First-principles data

free-standing rhombohedral (R3) HfO2(111) slab with 5 cation layers, indexed on a 5.1 × 5.1 × 5.1 Å cell, with 2 × (O replaced by 2 F) on each face per 44 Å² cell, faces named by its polarization as cut / r²SCAN+rVV10 (remark: not checked against measurements; the film left that phase as it relaxed, and what it became depends on the search; rough, as the bare film leaves this phase) / total-energy change per oxygen atom of the bare film replaced by 2 F, with uptake of HF and release of H2O (exothermic if negative) -2.277 eV
free-standing (011) slab of polar orthorhombic (Pca21) ZrO2 with 6 cation layers, P ∥ c, 1×2 cell, 1 O²⁻ moved (P− face → P+ face) per 76 Å² / PBEsol on r²SCAN+rVV10 geometries (remark: not checked against measurements; the bare film is only metastable) / surface charge-pair formation energy E_f with respect to the clean film (per pair, negative when favoured) -2.050 eV
unsupported (100) nanosheet comprising 6 cationic layers of antipolar Pbca-Hf0.5Zr0.5O2, indexed with a = 10.0 Å, b = 5.2 Å, c = 5.1 Å, alternating Hf/Zr layers, coverage of 1 HCl per 27 Å² surface cell on each side / one-shot HSE06 on r²SCAN+rVV10 orbitals and geometries (remark: not checked against measurements; the bare film is only metastable) / integral adsorption energy per HCl, starting from the uncovered film (negative for exothermic uptake) -1.862 eV